First-principles data

ωB97M-V/C-PCM//B3LYP-D4 predicts that the Ti–O bond-breaking reaction between HF2⁻ and Ti(OSiH3)2(OH)-OSiH3 (titanium silicate in the cluster approximation) under aqueous conditions (3 additional explicit water molecules, 1 M etchant, pathway in which the metal first binds the incoming group) (remark: this method missed its lab check; no saddle was found, so a constrained structure stands in for it; includes the metal's uptake of water; the metal may hold too few waters; forms with a further bridge, which can be much lower, were left out) has a TS4 Gibbs energy ΔG referenced to the separate reactants at 25 °C (Ti–O bond rupture) of -4.0 kJ/mol.
r2SCAN-D4/SMD//B3LYP-D4 gives the aqueous Zr(OH)3-OZr(OH)3 + HF2⁻ reaction (Zr–O cleavage, ZrO2 cluster model) (1 supplementary explicit water, [etchant] 1 mol/L, the new group coordinating to the metal as the first step) (remark: this method missed its lab check; in ωB97M-V/SMD it lies below a neighboring minimum, so is no barrier from that side; includes the metal's uptake of water; the metal may hold too few waters; with so few waters the separated reactants lie too high, so the etchant seems too reactive; forms with a further bridge, which can be much lower, were left out) a TS4 Gibbs energy ΔG referenced to the separate reactants at 25 °C (Zr–O bond rupture) of -73.5 kJ/mol.